DFT (PBEsol) gives the Ta-Mo compound Ta5Mo2 (#166) a minimum optical phonon frequency ω_min at the Γ point (imaginary modes negative) of 111.7 1/cm. HSE12s predicts that AlB2-type Ga2Ba (#191) has a calculated band gap E_g of 0.0 eV. HSE06 hybrid DFT gives the lanthanum scandium sulfide La3ScS6 (#156) a calculated band gap E_g of 2.8 eV. r2SCAN meta-GGA gives Rb2GeSeTe (#11) a transverse acoustic velocity v_T in polycrystalline form of 1.010 km s⁻¹ and a Debye temperature derived from elastic moduli of 98.33 K.